DFT results

Calculations on a Ga atom (bonded to 4 O at 1.83 to 1.96 Å) in melt-quenched amorphous InGaZnO4 (quench rate 270 K/ps) (defect-free, quenched sample 3) with LAK on r2SCAN geometries (remark: such values missed their lab check; a learned potential made the glass) yield a quadrupole interaction constant C_Q of the ⁷¹Ga nucleus of 20.0 MHz.